{"formula": "intermetallic ScRu₄Sn₆", "sg": "I4̄2m, #121", "xc": "GGA-PBEsol", "density of states within about 0.4 eV of the Fermi level [states/eV per atom]": 0.598, "shear modulus (Hill average) [GPa]": 56.78, "Young's modulus (Hill average) [GPa]": 149.4, "elastic constant C11 [GPa]": 214.6, "elastic constant C12 [GPa]": 89.43, "elastic constant C13 [GPa]": 97.37}
{"formula": "SrCuO₂ (strontium copper oxide)", "sg": "Cmcm, #63", "case": "Hf replacing Cu (Hf_Cu), substitution level 1/8", "xc": "BEEF-vdW", "density of states within about 0.4 eV of the Fermi level [states/eV per atom]": 0.295}
{"formula": "WSnTe₄ (tungsten tin telluride)", "sg": "P1, #1", "xc": "HSEsol", "density of states within about 0.4 eV of the Fermi level [states/eV per atom]": 0.443}
{"formula": "TaNb₄VC₃ (tantalum niobium vanadium carbide)", "sg": "P3m1, #156", "case": "Ge replacing C (Ge_C) (next to 3 Nb and 3 V), substitution level 1/12", "xc": "r²SCAN", "density of states within about 0.4 eV of the Fermi level [states/eV per atom]": 0.529}
{"formula": "Ge₄Mo₃Si₄Ta", "sg": "Pm, #6", "xc": "vdW-DF-cx", "density of states within about 0.4 eV of the Fermi level [states/eV per atom]": 0.222}
{"formula": "SrPd₃P (strontium palladium phosphide)", "sg": "Pm, #6", "case": "Se replacing P (Se_P), substitution level 1/6", "xc": "HSE", "density of states within about 0.4 eV of the Fermi level [states/eV per atom]": 0.247}
{"formula": "B3N2As", "sg": "P3m1", "case": "Ge substituting for As (site 2 of 2), 1 in 8", "xc": "HSE12s", "density of states within about 0.4 eV of the Fermi level [states/eV per atom]": 0.064}
{"formula": "C₅Si₄W", "sg": "R3m, #160", "case": "Sn replacing Si (Sn_Si) (site 4 of 4), substitution level 1/16", "xc": "GFN1-xTB (tight binding)", "remark": "doubtful: the cells may differ in a second way, such as a distortion that only some of them made, so their differences needn't come from the stated change", "density of states within about 0.4 eV of the Fermi level [states/eV per atom]": 0.198}
{"formula": "CaAuZn3", "sg": "C2/c", "xc": "HSE", "density of states within about 0.4 eV of the Fermi level [states/eV per atom]": 0.381}
{"formula": "intermetallic Ba₃Zn₄Ga₂", "sg": "C2/m, #12", "case": "Ge replacing Ga (Ge_Ga), Ge doping level: 25%", "xc": "GGA-PBEsol", "density of states within about 0.4 eV of the Fermi level [states/eV per atom]": 0.822}
{"formula": "InTe (indium monotelluride)", "sg": "Fm3̄m, #225", "case": "Zn replacing In (Zn_In), substitution level 1/16", "xc": "r²SCAN", "density of states within about 0.4 eV of the Fermi level [states/eV per atom]": 0.403}
{"formula": "intermetallic TiV₂Co₉", "sg": "P4/mmm, #123", "case": "Nb replacing vanadium (Nb_V), substitution level 1/8", "xc": "GGA-PBEsol", "density of states within about 0.4 eV of the Fermi level [states/eV per atom]": 1.136}